HSE06 gives a Ga3P2As(010) slab in No. 9 (film thickness 5.8 Å) a CBM depth below vacuum of 4.71 eV.